HSE06 + SOC run on NH4AgMoS4 in I-4, tetragonal, holes finished: thermopower S with 1e+18 carriers/cm³ at 600 K = 768 uV/K, thermopower S with 1e+19 carriers/cm³ at 600 K = 570 uV/K, thermopower S with 1e+20 carriers/cm³ at 600 K = 371 uV/K, thermopower S with 1e+21 carriers/cm³ at 600 K = 172 uV/K
r²SCAN + SOC run on SnBe2SiAs4 in I-4, tetragonal, holes (remark: The undoped crystal's own electrons and holes change the coefficient by 10 μV/K or more up to 10¹⁸ per cm³ at 900 K, and the second set's often at heavier doping and lower temperature too. Those values hang on the gap, and on giving electrons and holes the same relaxation time. r2SCAN usually makes a gap too narrow. HSE06 gives these bands a gap of 1.20 eV) finished: thermopower S with 1e+18 carriers/cm³ at 600 K = 525 uV/K, thermopower S with 1e+19 carriers/cm³ at 600 K = 334 uV/K, thermopower S with 1e+20 carriers/cm³ at 600 K = 175 uV/K, thermopower S with 1e+21 carriers/cm³ at 600 K = 71 uV/K
HSE06 + SOC run on Ba2TeO5 in C2/c, electrons finished: thermopower S with 1e+18 carriers/cm³ at 600 K = -504 uV/K, thermopower S with 1e+19 carriers/cm³ at 600 K = -309 uV/K, thermopower S with 1e+20 carriers/cm³ at 600 K = -134 uV/K, thermopower S with 1e+21 carriers/cm³ at 600 K = -38 uV/K
HSE06 run on SnCuDy in P63/mmc, hexagonal, electron transport finished: thermopower S with 1e+18 carriers/cm³ at 600 K = -7 uV/K, thermopower S with 1e+19 carriers/cm³ at 600 K = -7 uV/K, thermopower S with 1e+20 carriers/cm³ at 600 K = -7 uV/K, thermopower S with 1e+21 carriers/cm³ at 600 K = -6 uV/K
r²SCAN + SOC run on Ba4PdO6 in R-3c, electrons finished: thermopower S with 1e+18 carriers/cm³ at 600 K = -801 uV/K, thermopower S with 1e+19 carriers/cm³ at 600 K = -602 uV/K, thermopower S with 1e+20 carriers/cm³ at 600 K = -403 uV/K, thermopower S with 1e+21 carriers/cm³ at 600 K = -201 uV/K
HSE06 + SOC run on AgCoS2 in R-3m, holes finished: thermopower S with 1e+18 carriers/cm³ at 600 K = 608 uV/K, thermopower S with 1e+19 carriers/cm³ at 600 K = 412 uV/K, thermopower S with 1e+20 carriers/cm³ at 600 K = 230 uV/K, thermopower S with 1e+21 carriers/cm³ at 600 K = 88 uV/K
r²SCAN + SOC run on Zn2GeSiAs4 in I-42m, tetragonal, holes (remark: The undoped crystal's own electrons and holes change the coefficient by 10 μV/K or more up to 10¹⁹ per cm³ at 300 K, up to 10²⁰ at 600 K and up to 10²⁰ at 900 K, and the second set's often at heavier doping and lower temperature too. Those values, of which some even have their sign reversed, hang on the overlap, and on giving electrons and holes the same relaxation time. r2SCAN can close a real gap. HSE06 gives these bands a gap of 0.35 eV) finished: thermopower S with 1e+18 carriers/cm³ at 600 K = -33 uV/K, thermopower S with 1e+19 carriers/cm³ at 600 K = 17 uV/K, thermopower S with 1e+20 carriers/cm³ at 600 K = 160 uV/K, thermopower S with 1e+21 carriers/cm³ at 600 K = 77 uV/K
r²SCAN + SOC run on Ca(NH2)2 in P21/c, electrons finished: thermopower S with 1e+18 carriers/cm³ at 600 K = -487 uV/K, thermopower S with 1e+19 carriers/cm³ at 600 K = -292 uV/K, thermopower S with 1e+20 carriers/cm³ at 600 K = -120 uV/K
r²SCAN + SOC run on Al2O3 in Pbcn, orthorhombic, electron transport finished: thermopower S with 1e+18 carriers/cm³ at 600 K = -459 uV/K, thermopower S with 1e+19 carriers/cm³ at 600 K = -265 uV/K, thermopower S with 1e+20 carriers/cm³ at 600 K = -101 uV/K
HSE06 + SOC run on AgScSe2O8 in C2/m, monoclinic, holes (remark: The holes are so heavy that they may hop rather than move in bands, which the calculation assumes) finished: thermopower S with 1e+18 carriers/cm³ at 600 K = 779 uV/K, thermopower S with 1e+19 carriers/cm³ at 600 K = 581 uV/K, thermopower S with 1e+20 carriers/cm³ at 600 K = 382 uV/K, thermopower S with 1e+21 carriers/cm³ at 600 K = 182 uV/K
HSE06 run on SnAgTm in P63mc, hexagonal, holes finished: thermopower S with 1e+18 carriers/cm³ at 600 K = -21 uV/K, thermopower S with 1e+19 carriers/cm³ at 600 K = -21 uV/K, thermopower S with 1e+20 carriers/cm³ at 600 K = -21 uV/K, thermopower S with 1e+21 carriers/cm³ at 600 K = 8 uV/K
HSE06 + SOC run on CrZnMg2N4 in I-42m, tetragonal, holes finished: thermopower S with 1e+18 carriers/cm³ at 600 K = 788 uV/K, thermopower S with 1e+19 carriers/cm³ at 600 K = 589 uV/K, thermopower S with 1e+20 carriers/cm³ at 600 K = 392 uV/K, thermopower S with 1e+21 carriers/cm³ at 600 K = 198 uV/K
HSE06 + SOC run on Ti2Mg2BaO7 in Imm2, orthorhombic, holes finished: thermopower S with 1e+18 carriers/cm³ at 600 K = 721 uV/K, thermopower S with 1e+19 carriers/cm³ at 600 K = 523 uV/K, thermopower S with 1e+20 carriers/cm³ at 600 K = 325 uV/K, thermopower S with 1e+21 carriers/cm³ at 600 K = 133 uV/K
HSE06 + SOC run on Ag6SiO8S in I41/amd, tetragonal, electron transport finished: thermopower S with 1e+18 carriers/cm³ at 600 K = -525 uV/K, thermopower S with 1e+19 carriers/cm³ at 600 K = -328 uV/K, thermopower S with 1e+20 carriers/cm³ at 600 K = -146 uV/K, thermopower S with 1e+21 carriers/cm³ at 600 K = -42 uV/K
r²SCAN + SOC run on Bi(SO4)F in C2/m, holes finished: thermopower S with 1e+18 carriers/cm³ at 600 K = 742 uV/K, thermopower S with 1e+19 carriers/cm³ at 600 K = 544 uV/K, thermopower S with 1e+20 carriers/cm³ at 600 K = 346 uV/K, thermopower S with 1e+21 carriers/cm³ at 600 K = 149 uV/K
HSE06 + SOC run on Ag2Te in P212121, electrons finished: thermopower S with 1e+18 carriers/cm³ at 600 K = -11 uV/K, thermopower S with 1e+19 carriers/cm³ at 600 K = -32 uV/K, thermopower S with 1e+20 carriers/cm³ at 600 K = -42 uV/K
HSE06 + SOC run on SnP3 in R-3m, rhombohedral, holes finished: thermopower S with 1e+18 carriers/cm³ at 600 K = 5 uV/K, thermopower S with 1e+19 carriers/cm³ at 600 K = 5 uV/K, thermopower S with 1e+20 carriers/cm³ at 600 K = 5 uV/K, thermopower S with 1e+21 carriers/cm³ at 600 K = 3 uV/K
r²SCAN + SOC run on BaBe2B2O6 in Fddd, orthorhombic, electron transport finished: thermopower S with 1e+18 carriers/cm³ at 600 K = -573 uV/K, thermopower S with 1e+19 carriers/cm³ at 600 K = -379 uV/K, thermopower S with 1e+20 carriers/cm³ at 600 K = -210 uV/K, thermopower S with 1e+21 carriers/cm³ at 600 K = -84 uV/K
HSE06 + SOC run on Zr2La2O5Se2 in I4/mmm, tetragonal, electron transport finished: thermopower S with 1e+18 carriers/cm³ at 600 K = -571 uV/K, thermopower S with 1e+19 carriers/cm³ at 600 K = -375 uV/K, thermopower S with 1e+20 carriers/cm³ at 600 K = -198 uV/K, thermopower S with 1e+21 carriers/cm³ at 600 K = -65 uV/K
r²SCAN + SOC run on TiP-type HfP, holes (remark: The undoped crystal's own electrons and holes change the coefficient by 10 μV/K or more up to 10²¹ per cm³ at 300 K, up to 10²¹ at 600 K and up to 10²¹ at 900 K, and the second set's often at heavier doping and lower temperature too. Those values, of which some even have their sign reversed, hang on the overlap, and on giving electrons and holes the same relaxation time. r2SCAN can close a real gap) finished: thermopower S with 1e+18 carriers/cm³ at 600 K = -25 uV/K, thermopower S with 1e+19 carriers/cm³ at 600 K = -25 uV/K, thermopower S with 1e+20 carriers/cm³ at 600 K = -25 uV/K, thermopower S with 1e+21 carriers/cm³ at 600 K = -13 uV/K
HSE06 + SOC run on HgGeTe in P3m1, trigonal, electron transport finished: thermopower S with 1e+18 carriers/cm³ at 600 K = -10 uV/K, thermopower S with 1e+19 carriers/cm³ at 600 K = -10 uV/K, thermopower S with 1e+20 carriers/cm³ at 600 K = -10 uV/K, thermopower S with 1e+21 carriers/cm³ at 600 K = -9 uV/K
HSE06 run on TmRbS2 in R-3m, rhombohedral, holes finished: thermopower S with 1e+18 carriers/cm³ at 600 K = 652 uV/K, thermopower S with 1e+19 carriers/cm³ at 600 K = 454 uV/K, thermopower S with 1e+20 carriers/cm³ at 600 K = 259 uV/K, thermopower S with 1e+21 carriers/cm³ at 600 K = 91 uV/K
HSE06 run on double perovskite DyBa2SbO6, holes finished: thermopower S with 1e+18 carriers/cm³ at 600 K = 813 uV/K, thermopower S with 1e+19 carriers/cm³ at 600 K = 615 uV/K, thermopower S with 1e+20 carriers/cm³ at 600 K = 417 uV/K, thermopower S with 1e+21 carriers/cm³ at 600 K = 220 uV/K
r²SCAN + SOC run on AlAuTe2 in Pccm, orthorhombic, holes finished: thermopower S with 1e+18 carriers/cm³ at 600 K = 526 uV/K, thermopower S with 1e+19 carriers/cm³ at 600 K = 331 uV/K, thermopower S with 1e+20 carriers/cm³ at 600 K = 165 uV/K, thermopower S with 1e+21 carriers/cm³ at 600 K = 70 uV/K